Simulation summary

We ran GGA-PBEsol on BaPbW2O6 (barium lead tungsten oxide) (Fm-3m) (remark: doubtful: the cell and its end members may not have kept one structure) and found that its formation energy referenced to the Pm-3m phases of BaWO3 and PbWO3 is 1.344 meV/atom.